Simulation summary

crystal & space group & case & experiment & method & remark & result \\
\hline
HfSi7C8 & P3m1 & - & - & GFN1-xTB (tight binding) & - & C44 -6.94 GPa \\
SnSiO$_{4}$ & Cmmm & ε$_{biax}$ = +1% in the (001) plane & - & HSE06@PBE & - & calculated E$_{g}$^dir 3.866 eV \\
Al$_{3}$P$_{5}$N$_{8}$ & Pmm2 & - & - & DFT (LDA) & doubtful: it includes the strain energy of another functional's geometry & ΔH$_{f}$ -0.12 eV/atom \\
simple cubic bismuth & - & - & - & r2SCAN+D3(BJ) & - & average DOS within approximately ±0.2 eV of the Fermi level 0.538 states/eV per atom \\
Th$_{2}$In & I4/mcm & - & - & PET-OMat-S (machine-learned potential) & - & lowest optical phonon frequency at Γ (imaginary shown as negative) 52.41 cm^-1 \\
MnCo & P$\bar{6}$m2 & [0001] axis strained uniaxially by -3% & - & DFT (r2SCAN) & - & volume per atom 10.0 Å³/atom \\
2H-vanadium diselenide & - & - & - & PBE+D3(BJ) & - & magnetic moment per atom 0.28 μB/atom \\
EuPbSiO$_{4}$ & P2$_{1}$2$_{1}$2$_{1}$ & - & - & PBE+U & - & lattice parameter a 5.901 Å; cell length b 7.324 Å; c lattice constant 9.832 Å \\
Mo$_{2}$SSe$_{3}$ & P3m1 & ε$_{biax}$ = +1.5% in the (0001) plane & - & PBE+D3(BJ) & doubtful & static ε$_{r}$ 14.6 \\
WReO$_{6}$ & - & two-dimensional structure, strained +1% along both in-plane axes & - & DFT (LDA) & doubtful & workfunction 7.04 eV \\
Hg$_{2}$BiBr & R$\bar{3}$m & pressure: 2 GPa & - & DFT-PBE & - & volume per atom 29.5 Å³/atom \\
Hg2SeTe & P-4m2 & - & - & DFT-PBEsol & - & lowest optical phonon frequency at Γ (imaginary shown as negative) 18.10 cm^-1 \\
hcp magnesium & P6$_{3}$/mmc & ε$_{biax}$ = -1.2% in the (11$\bar{2}$0) plane & - & DFT-PBE & - & average DOS within approximately ±0.2 eV of the Fermi level 0.373 states/eV per atom; ⟨v$_{F}$⟩ 10.30 10⁵ m/s; E(ε) − E(0) 1.883 meV atom⁻¹; mean biaxial stress (tension positive) -1.040 GPa \\
HZO (HfZrO$_{4}$) & R$\bar{3}$m & pressure: 6 GPa & - & SCAN & - & reciprocal of the direction-averaged inverse hole effective mass 0.703 m_e \\
Cs$_{4}$CdCo$_{3}$F$_{12}$ & C2 & - & - & DFT (r2SCAN) & - & magnetic moment per atom 0.15 μB/atom \\
BiAlO$_{3}$ & R$\bar{3}$c & - & BiAlO3 (perovskite, R3c): density 8.201 g/cm³ (from unit-cell volume) & DFT (r2SCAN) & - & crystal density 8.772 g/cm3; ⟨d$_{NN}$⟩ 2.004 Å; lattice parameter a 5.361 Å; c lattice constant 12.96 Å; average distance from the Bi site to its 3 nearest neighbors 2.372 Å \\
SnGeSi & Imm2 & [100] axis strained uniaxially by +1% & - & DFT (r2SCAN) & - & lattice parameter a 4.173 Å; cell length b 4.163 Å; c lattice constant 17.74 Å; crystal density 4.729 g/cm3; ⟨d$_{NN}$⟩ 2.506 Å; shortest Ge–neighbor distance in the first coordination shell 2.468 Å \\
Al$_{2}$TeSe & R3m & - & - & PBE+D3(BJ) & - & crystal density 3.942 g/cm3; ⟨d$_{NN}$⟩ 2.549 Å; lattice parameter a 3.902 Å; average distance from the Al site to its 4 nearest neighbors 2.565 Å \\
Ta$_{3}$Nb$_{4}$P$_{7}$ & C2/m & - & - & DFT-PBEsol & - & volume per atom 15.5 Å³/atom \\
TaVN2 & P3m1 & at 4.5 GPa & - & CHGNet 0.3.0 (machine-learned potential) & - & volume per atom 11.7 Å³/atom \\
CdHgSe$_{2}$ & P$\bar{4}$m2 & ε$_{biax}$ = +1% in the (001) plane & - & DFT (r2SCAN) & - & volume per atom 29.4 Å³/atom \\
rutile germania & P4$_{2}$/mnm & - & band gap 4.68 eV (rutile) & HSEsol & - & calculated E$_{g}$^dir 3.615 eV \\
InGa$_{2}$Al$_{2}$Sb$_{5}$ & Imm2 & - & - & SCAN & doubtful: it includes the strain energy of another functional's geometry & ΔH$_{f}$ -0.17 eV/atom \\
Nb2Cd3Bi4 & P-43m & - & - & MACE-MPA-0 (machine-learned potential) & - & longitudinal acoustic velocity (polycrystalline average) 2.710 km/s; v$_{t}$ (polycrystal) 1.011 km/s; Debye characteristic temperature from elastic data 107.9 K \\